{"compound": "diamond-cubic germanium(110)", "system": "6.0 Å thick hydrogen-passivated film", "method": "PBE", "surface energy referenced to the bulk and molecular H2 [J m-2]": 0.371}
{"compound": "zinc blende SiGe(110)", "system": "5.9 Å thick hydrogen-passivated film", "method": "r2SCAN", "surface energy referenced to the bulk and molecular H2 [J m-2]": 0.241}
{"compound": "diamond cubic silicon(110)", "system": "9.6 Å thick hydrogen-passivated film", "method": "PBEsol", "surface energy referenced to the bulk and molecular H2 [J m-2]": 0.158}
{"compound": "zinc blende silicon carbide(110)", "system": "6.2 Å thick hydrogen-passivated film", "method": "LDA", "remark": "doubtful: it includes the strain energy of another functional's geometry", "surface energy referenced to the bulk and molecular H2 [J m-2]": -0.229}
{"compound": "lonsdaleite (carbon)", "space_group": "P63/mmc", "system": "(10-10) face, 8.7 Å thick hydrogen-passivated film", "method": "r2SCAN", "remark": "doubtful: it includes the strain energy of another functional's geometry", "surface energy referenced to the bulk and molecular H2 [J m-2]": -0.667}
{"compound": "Ge4Si(001)", "space_group": "C2/m", "system": "16.5 Å thick hydrogen-passivated film", "method": "LDA", "remark": "doubtful: it includes the strain energy of another functional's geometry", "surface energy referenced to the bulk and molecular H2 [J m-2]": 0.213}
{"compound": "GeSi3(001)", "space_group": "Cmcm", "system": "5.9 Å thick hydrogen-passivated film", "method": "PBE", "surface energy referenced to the bulk and molecular H2 [J m-2]": 0.169}
{"compound": "Si2GeSn(11-20)", "space_group": "R3m", "system": "4.1 Å thick hydrogen-passivated film", "method": "PBEsol", "surface energy referenced to the bulk and molecular H2 [J m-2]": 0.224}
{"compound": "SnGe(10-10)", "space_group": "P-3m1", "system": "3.7 Å thick hydrogen-passivated film", "method": "PET-MAD-S 1.6 (machine-learned potential)", "surface energy referenced to the bulk and molecular H2 [J m-2]": 0.365}
{"compound": "SnGeSi4(010)", "space_group": "Imm2", "system": "6.0 Å thick hydrogen-passivated film", "method": "WC", "remark": "doubtful: it includes the strain energy of another functional's geometry", "surface energy referenced to the bulk and molecular H2 [J m-2]": 0.195}
{"compound": "SnSiGe2(100)", "space_group": "Pmn21", "system": "8.2 Å thick hydrogen-passivated film", "method": "PBE", "remark": "doubtful: it includes the strain energy of another functional's geometry", "surface energy referenced to the bulk and molecular H2 [J m-2]": 0.281}